scandium orthoniobate (ScNbO4) (space group Pnc2) by r²SCAN+U => density 4.78 g/cc, energy above the convex hull of competing phases 14 meV atom⁻¹
Cu3CrF12 (space group P21/c) by r²SCAN+U => density 4.30 g/cc, energy above the convex hull of competing phases 6 meV atom⁻¹